Computed values

Q: What does HSE06 give for hexagonal Ca4N2ClI (space group P-6m2) (at p = 8 GPa)?
A: The lattice constant a is 3.605 Å, the lattice constant c is 13.33 Å, the density is 3.882 g/cm³, the mean distance to the nearest neighbour is 2.544 Å, the shortest distance from Ca to its first shell of neighbours is 2.394 Å and the longest distance from Ca to its first shell of neighbours is 2.395 Å.

Q: What does PBEsol give for orthorhombic Zn3BeS4 (space group Amm2)?
A: The lowest optical phonon at the zone centre (negative if imaginary) is 74.30 cm⁻¹, the mean electronic relative permittivity is 5.900 and the long-wavelength refractive index (mean over directions) is 2.429.